## Fe2 Ni3 Pd2 in C2/m, No. 12
PBEsol results
volume per atom: 12.0 A^3/atom